Computed values

Crystal; Symmetry; Functional; E_f [eV per atom]
SrMnTi(PO4)3; Cc; r²SCAN+U; -2.77